Simulation summary

compound; space group; method; reflectance (450 nm) [%]; reflectance (550 nm) [%]; reflectance (633 nm) [%]; reflectance (650 nm) [%]
InAu4Zr5; #123; DFT (r2SCAN); 43; 47; 53; 54
AlCu; #221; DFT (r2SCAN); 78; 78; 75; 75
Sn3AuPd4La2; #115; DFT (r2SCAN); 38; 51; 52; 53
InZn2Mg; #123; DFT (r2SCAN); 86; 89; 87; 86
Y2RuGaC; P4/mmm; DFT (r2SCAN); 59; 52; 54; 54
Au5Cu3; #123; DFT (r2SCAN); 49; 60; 70; 73
Bi2Pd4Ca; #136; DFT (r2SCAN); 49; 57; 64; 64
Cu4LaP3; #123; DFT (r2SCAN); 35; 34; 50; 51
FeCo4; I4/mmm; DFT (r2SCAN); 53; 50; 48; 49
LiCeCu2P2; P-3m1; DFT (r2SCAN); 40; 45; 47; 47
AlAuLa2; #11; DFT (r2SCAN); 50; 59; 59; 59
AgTe2Se; #160; r2SCAN+rVV10; 84; 84; 83; 83
AlPd2Zr2; #127; DFT (r2SCAN); 55; 54; 56; 57
Y3Pd2Pt; P21/m; DFT (r2SCAN); 45; 48; 50; 50
AgLa2Ba; #99; DFT (r2SCAN); 54; 60; 62; 63
Ga2Au2Y; #129; DFT (r2SCAN); 45; 55; 60; 62
RuMgP; #189; DFT (r2SCAN); 38; 49; 43; 43
Ga12PtSc4; #229; DFT (r2SCAN); 54; 60; 60; 60
ZnMo6Si; #200; DFT (r2SCAN); 57; 60; 59; 59
Al2GaAu4Y; #166; DFT (r2SCAN); 63; 63; 62; 63
VMo5Cr4; P4/mmm; DFT (r2SCAN); 59; 61; 61; 61
La6Ir3Au2; C2/m; DFT (r2SCAN); 34; 38; 57; 58
Zn5Ag4La2; #69; DFT (r2SCAN); 53; 59; 59; 60
Sn4Ir4Ca3; #217; DFT (r2SCAN); 38; 44; 39; 40
Zn11CaGe; #12; DFT (r2SCAN); 75; 76; 76; 76
CaAu2Bi; Fm-3m; DFT (r2SCAN); 63; 58; 67; 69
HfNiIr2; P4/mmm; DFT (r2SCAN); 57; 50; 51; 53
Ga3Pd4La2Ca; #115; DFT (r2SCAN); 39; 49; 50; 53
Zn2Rh5Nb; #139; DFT (r2SCAN); 65; 65; 65; 66
Pt2FeHf; #139; DFT (r2SCAN); 53; 52; 55; 55
Hf2Cu; C2/m; DFT (r2SCAN); 49; 57; 59; 59
BiCa4AsN; #107; r2SCAN+rVV10; 24; 15; 8; 7